Calculated properties

monoclinic TiGd2O5 in P2_1/c by r2SCAN → hole effective mass at 3° from the c axis 4.2 m₀, hole eff. mass (3° from bc-plane normal) 7.9 m₀, hole mass along the b-axis 9.5 m₀
trigonal RuTlCsCl6 in P312 by r2SCAN+rVV10 → effective mass of holes in the a–b plane 7.5 m₀, hole mass parallel to the c-axis 35 m₀
trigonal ZrPaI6 in P-31m by r2SCAN+rVV10 → hole mass parallel to the c-axis 2.6 m₀
rhombohedral CeNa2TeO6 in R-3 by r2SCAN → effective mass of holes in the a–b plane 7.5 m₀, hole mass parallel to the c-axis 3.5 m₀